crystal	space group	system	method	remark	formation enthalpy [eV/atom]	measured
Na2TaNbO6	R3	-	DFT (PBEsol)	-	-2.64	-
WNbS2TeSe	-	two-dimensional structure	DFT (PBEsol)	-	-0.71	-
CoNi2Si6	Immm	-	PET-OMat-S (machine-learned potential)	-	-0.41	-
tetragonal NiFe2O3	No. 139	-	DFT (PBE)	-	-0.71	-
rhombohedral Hg2AsI	No. 160	-	DFT (PBEsol)	-	-0.13	-
tetragonal NaC	No. 142	-	DFT (PBE)	-	0.16	formation enthalpy = 4.1 kcal/mol for Na2C2
orthorhombic Al5GaSb5As	No. 25	-	DFT (PBE)	-	-0.20	-
NaMnFeAs2	Cmme	-	DFT (PBEsol)	-	-0.24	-
monoclinic NbTiSi4	No. 11	-	PET-MAD-S 1.6 (machine-learned potential)	-	-0.51	-
TiHfCN	P4/mmm	-	PET-OMat-S (machine-learned potential)	-	-1.36	-
rhombohedral Ti2Hf2C3N	No. 160	-	DFT (PBE)	doubtful: it includes the strain energy of another functional's geometry	-1.20	-
monoclinic IrTeSe	No. 8	-	PET-OMat-S (machine-learned potential)	-	-0.27	-
MgZnO2	Pmc21	-	MACE-MPA-0+D3(BJ) (machine-learned potential)	-	-2.22	-
Bi3SbTe6	Pm	-	PBE+D3(BJ)	-	-0.19	-
monoclinic Ta3Se4	No. 12	-	DFT (r2SCAN)	doubtful: it includes the strain energy of another functional's geometry	-0.75	-
wurtzite GaAs	-	-	PBE+D3(BJ)	doubtful: it includes the strain energy of another functional's geometry	-0.31	GaAs (F-43m): formation enthalpy = -17 kcal/mol (298 K)
monoclinic TiZr2HfN4	No. 10	-	r2SCAN+SOC	doubtful: it includes the strain energy of another functional's geometry	-1.90	-
cubic CoVSi	No. 216	-	DFT (PBE)	-	-0.56	-
TiWTe4	-	two-dimensional structure	WC	-	-0.27	-
orthorhombic SnIn3Ag4	No. 25	-	DFT (r2SCAN)	doubtful: it includes the strain energy of another functional's geometry	0.02	-
InGaAl2O6	R3	-	PBE+D3	doubtful: it includes the strain energy of another functional's geometry	-2.33	-
rhombohedral AlGa2In2P5	No. 160	-	DFT (PBEsol)	-	-0.33	-
ScTaGe4	F222	-	PET-OMat-S (machine-learned potential)	-	-0.33	-
monoclinic Zr3CN2	No. 11	-	DFT (r2SCAN)	-	-1.73	-